First-principles data

* Fe4Pt4Pd2MnNi5 in P2/m: HSE06 (remark: doubtful: it includes the strain energy of another functional's geometry) energy of mixing ΔE_mix (reference states: Fe₂Pt₂PdNi₃ and Fe₂Pt₂PdMn₃, both in space group C2/m) -18.50 meV atom⁻¹